DFT results

* ZrNb3O6 in No. 148: Meep, on r²SCAN with the gap of HSE06 extinction ratio of the wire-grid polariser at a wavelength of 365 nm 20.1 dB, pass-axis transmittance of the wire grid at 365 nm 70 %
* Bi2O2Te in Amm2: Meep, on r²SCAN with the gap of HSE06 extinction ratio of the wire-grid polariser at a wavelength of 365 nm 44.5 dB, pass-axis transmittance of the wire grid at 365 nm 61 %
* MgHf2CoNi2Sb3 in No. 8: Meep, on r²SCAN with the gap of HSE06 extinction ratio of the wire-grid polariser at a wavelength of 365 nm 48.6 dB, pass-axis transmittance of the wire grid at 365 nm 60 %
* Sc3TiRh4SbTe3 in P-43m, gap: HSE06, wavelength: 365, period: 100, width: 30, height: 150: Meep, on r²SCAN with the gap of HSE06 extinction ratio of the wire-grid polariser at a wavelength of 365 nm 39.9 dB, pass-axis transmittance of the wire grid at 365 nm 63 %
* Hf2Zr2Os2PdPtSb4 in No. 25: Meep, on r²SCAN with the gap of HSE06 extinction ratio of the wire-grid polariser at a wavelength of 365 nm 54.0 dB, pass-axis transmittance of the wire grid at 365 nm 57 %
* ScTaCo2BiSb in I-4: Meep, on r²SCAN with the gap of HSE06 extinction ratio of the wire-grid polariser at a wavelength of 365 nm 43.2 dB, pass-axis transmittance of the wire grid at 365 nm 62 %
* Ta3W4GeSi13 in I4mm, gap: HSE06, wavelength: 365, period: 100, width: 27, height: 150: Meep, on r²SCAN+rVV10 extinction ratio of the wire-grid polariser at a wavelength of 365 nm 53.7 dB, pass-axis transmittance of the wire grid at 365 nm 66 %
* TiIr2Be in No. 225, gap: HSE06, wavelength: 365, period: 100, width: 30, height: 150: Meep, on PBEsol extinction ratio of the wire-grid polariser at a wavelength of 365 nm 50.8 dB, pass-axis transmittance of the wire grid at 365 nm 55 %